Within r2SCAN meta-GGA, B2 TiAu (space group Pm-3m) (at a pressure of 7.5 GPa) (remark: doubtful) is found to have a net magnetization of 0.5 μB per atom. Within DFT (PBEsol), defect chalcopyrite cobalt thiogallate (↑↑↓ spin order) is found to have a net magnetization of 0.1 μB per atom. rhombohedral CrRuIrGa (space group R3m) (+1% [1-100] uniaxial strain) was studied in HSE06 hybrid DFT, where its net magnetization equals 0.0 μB per atom. Within TASK, Ca2MnS3 (space group C2/m) (at 6 GPa) is found to have a net magnetization of 0.0 μB per atom. tetragonal gadolinium oxide chloride (GdOCl) (space group P4/nmm) (-3% [001] uniaxial strain) was studied in r2SCAN meta-GGA, where its net magnetization equals 2.3 μB per atom. Within r2SCAN meta-GGA, rhombohedral CrVF6 (space group R-3) is found to have a net magnetization of 0.6 μB per atom. Au2MnF6 (space group C2/m) was studied in MGGAC, where its net magnetization equals 0.3 μB per atom. orthorhombic Pt3NiZn (space group Cmcm) (magnetic moments reversed on every other (001) plane) was studied in r2SCAN meta-GGA, where its net magnetization equals 0.0 μB per atom. Within HSE06 hybrid DFT, tetragonal Mn5Ga2Pb (space group I-4m2) (remark: not the ground state) is found to have a net magnetization of 0.0 μB per atom. Within WC, PtNi2 (space group P-3m1) (on the lattice of CoNi2) is found to have a net magnetization of 0.5 μB per atom. Within HSE06 hybrid DFT, monoclinic Mn2IrO4 (space group P2/m) is found to have a net magnetization of 1.3 μB per atom. Within DFT (PBEsol), tetragonal Co4Ni3Ga (space group I4/mmm) (under biaxial strain of +1% in the (001) plane) is found to have a net magnetization of 0.9 μB per atom. Within HSE06 hybrid DFT, rhombohedral Mn6Te5S (space group R3) is found to have a net magnetization of 0.0 μB per atom. As measured, NpFe2 (Fd-3m) has a saturation moment per atom of 0.867 μB (cubic Laves phase (MgCu2 type), magnetization). Within MS-B86bl, cubic NpFe2 (space group Fd-3m) (remark: doubtful) is found to have a net magnetization of 0.0 μB per atom. monoclinic Bi2RuFeO6 (space group Cm) was studied in HSEsol, where its net magnetization equals 0.6 μB per atom. Within r2SCAN meta-GGA, cubic ScFe4Ga (space group F-43m) (all spins aligned parallel) is found to have a net magnetization of 1.5 μB per atom.